compound & system & theory & remark & result \\
\hline
hydroxylated monoclinic HfO2(001) surface (7.6 bridging OH/nm²) & surface Hf atom (bonded to 6 O, and to N of the adsorbate; 0.9 Å below the adsorbate-free surface's top heavy atom) beside the adsorbed product of the step O-H* + Hf(NMe2)4 → O-Hf(NMe2)3* + HNMe2, coverage 0.95 per nm² & HSE06 ΔSCF on r2SCAN+rVV10 geometries & its lab check passed, but had no case like this; the product may have lower forms; less sure for a transition metal in a compound & Hf 4f7/2 CLS relative to the substrate component -0.03 eV \\
silanol-terminated SiO2 (α-cristobalite, (101) face) with 4.9 single ≡Si–OH sites per nm² & Hf atom (in C10H25HfN2O; bonded to O and 2 N, and to 2 O of the surface) of the adsorbed product of the step O-Hf(NEtMe)3* + tBuOH → O-Hf(NEtMe)2(OtBu)* + HNEtMe (earlier: Hf(NEtMe)4 binds at O-H and loses NEtMe as HNEtMe), coverage 0.61 per nm² & HSE06 ΔSCF on r2SCAN+rVV10 geometries & not checked against measurements; the product may have lower forms; less sure for a transition metal in a compound & shift in Hf 4f7/2 binding energy from that of Hf with 4 N nearest neighbours in Hf(NEtMe)4 vapour 1.00 eV \\